Calculated properties

Calculations on As2 Ca1 Mn1 Ni1 (I-4m2) with r²SCAN yield a saturation magnetic polarisation Js of 0.46 T and a DOS spin polarization at EF of 18 %.
Calculations on Ag2 Ba1 S2 Se2 Si1 (C2) with r2SCAN+rVV10 shifted to the HSE06 gap yield a refractive index at 589 nm in a direction 27° from the a axis of 2.52, a refractive index at 13° from [001] at a wavelength of 589 nm of 2.69 and a n (E ∥ b, λ = 589 nm) of 2.71.
With r²SCAN, we obtain for Ca1 Mg6 Zn6 (Immm) an ε2 at 0.5 eV excluding the intraband (Drude) term of 120, an ε2 at 0.75 eV excluding the intraband (Drude) term of 74, an ε2 at 1 eV excluding the intraband (Drude) term of 55, an ε2 at 1.25 eV excluding the intraband (Drude) term of 42, an ε2 at 1.5 eV excluding the intraband (Drude) term of 40 and an ε2 at 2 eV excluding the intraband (Drude) term of 20.
Calculations on Br2 H1 Pr1 (R3m) with r2SCAN+rVV10 yield a CBM effective mass of 1.70 m_0.
Calculations on Ag6 In1 Sb1 (P4/mmm) with r²SCAN yield a density of states at the Fermi level with spin-orbit coupling of 0.26 per eV per atom.
Calculations on Ba2CoReO6 (Fm-3m) with r2SCAN+U yield a valence band effective density of states Nv at room temperature of 5.1e+20 cm^-3, an E(VB) − E(VB−1) in the spin channel of the valence-band maximum of 1.77 eV and a splitting between the highest spin-up and highest spin-down valence states of 2.01 eV.
With r2SCAN+rVV10 shifted to the HSE06 gap, we obtain for C5H3N3O2 (P21/c) a refractive index extrapolated to infinite wavelength of 1.81, an electronic contribution to the dielectric constant of 3.27, an index of refraction at 589 nm of 1.86, an optical anisotropy Δn in the long-wavelength limit of 0.544, a birefringence value (Δn) at λ = 589 nm of 0.602 and an Abbe's number of 20.
Calculations on Ag12 O7 Te1 (R-3) with r²SCAN yield a formation energy per atom of -0.3 eV atom⁻¹.
With r2SCAN+U, we obtain for perovskite NdCrO3 an avg. Bader vol. (Nd) of 15.6 Å3, an avg. Bader vol. (Cr) of 7.4 Å3 and an avg. Bader vol. (O) of 11.6 Å3.
With r2SCAN+rVV10, we obtain for Cs2GeO2 (P-1) an average net Bader charge per Cs atom of 0.80 e, an average net Bader charge per Ge atom of 1.13 e and an average net Bader charge per O atom of -1.37 e.
Calculations on O6 Pb3 Pu1 (R-3) with r2SCAN+U yield a saturation magnetic polarisation Js of 0.14 T.
Calculations on Cs2 S2 Se1 (Cmc21) with r2SCAN+rVV10 yield a hole effective mass along the c axis of 3.0 m_0, a hole eff. mass (b direction) of 6.1 m_0 and a hole effective mass along the a axis of 7.9 m_0.